orthorhombic B₂Ir₅ScSnV (Pmc2₁, No. 26); DFT-HSE06; calculated band gap: 0.00 eV
triclinic BaNS₄V₃ (P1, No. 1); DFT-r2SCAN; calculated band gap: 0.00 eV